## pristine InP (110) facet, surface P atom (bonded to 3 In, and to Mo of the adsorbate; 0.4 Å below the adsorbate-free surface's top heavy atom) beside the adsorbed product of the step MoO2Cl2 → MoO2Cl* + Cl*, θ = 0.68 nm⁻²
r2SCAN on r2SCAN+rVV10 geometries results
remark: the product may have lower forms
ground-state partial charge on P from Bader analysis: -0.85 e
P Bader charge (core-hole state, incl. hole charge): -0.89 e